Calculated properties

formula	symmetry	case	method	remark	result
CuAgSb	P4/nmm	-	PBEsol	-	C33 154.4 GPa; C44 26.37 GPa; ν_VRH 0.378; polycrystalline P-wave velocity 3.868 km s⁻¹; aggregate shear-wave velocity VS 1.713 km s⁻¹; Debye temperature (elastic) 220.0 K
cubic TiIrCdAl	F4̄3m, #216	-	PBEsol	-	orientationally averaged effective hole mass (harmonic average) 0.738 m_0; Voigt–Reuss–Hill shear modulus 31.97 GPa; Young's modulus (Voigt–Reuss–Hill average) 90.29 GPa; C11 178.3 GPa; C12 167.2 GPa
KTl3F4	Pm	-	r2SCAN	-	mean nearest-neighbour (NN) distance of thallium for a coordination number of 4 2.576 Å
orthorhombic Nb₁₁Os	Immm, #71	at 6 GPa	LDA	-	density of states within about 0.4 eV of the Fermi energy 1.072 states/eV per atom
Ag2Al2SeS3	C2	-	PET-OMAD-S (machine-learned potential)	-	cell volume per atom 21 Å³ per atom
rhombohedral dititanium nitride	R3̄m, #166	-	PBEsol	doubtful: the cell is unstable against strain in DFT	C11 336.3 GPa; C12 112.5 GPa; C13 92.54 GPa; C33 311.3 GPa; C44 -4.99 GPa
AgPN2	I-42d	-	LDA	-	K0 217 GPa
tetragonal Li₂PbGeS₄	I4̄2m, #121	-	r²SCAN+rVV10+SOC	-	cell volume per atom 21 Å³ per atom
orthorhombic Cu₂ZnTiS₂Se₂	Fmm2, #42	-	r²SCANh	-	computed energy band gap 1.2 eV
hexagonal BaSr	P6₃/mmc, #194	-	PBEsol	doubtful	phonon-limited in-plane resistivity ρab at 300 K 69.02 μΩ·cm; 300 K lattice-scattering resistivity along c 54.53 μΩ·cm; electronic mean free path at T = 300 K 6.279 nm
monoclinic PtNb₂S₄Se₂	C2/m, #12	-	rVV10	-	cell volume per atom 21 Å³ per atom
hexagonal Rb₂CdZnAs₂	P6̄m2, #187	-	PBEsol	-	lowest zone-center optical phonon frequency (negative if imaginary) 39.12 cm-1